Calculated properties

Formula & Space group & Case & Theory & Work function [eV] & lab value \\
\hline
NiCu2Al2 & - & (010)-cut slab, ~7 Å slab cut parallel to {001} of the tetragonal parent structure, with Ga occupying the outermost Al sites & GGA-PBEsol & 4.58 & - \\
MnCo2Al & Fm-3m & (110) surface, 4.0 Å film & GGA-PBEsol & 4.77 & - \\
Al & R-3m & (0001) surface, 14.0 Å film & HISS & 4.10 & Al (Fm-3m): work function 4.25 eV \\
Pd6Ag2B & Fm-3m & (1 1 1) face, thickness t = 18.5 Å & MGGAC & 4.93 & - \\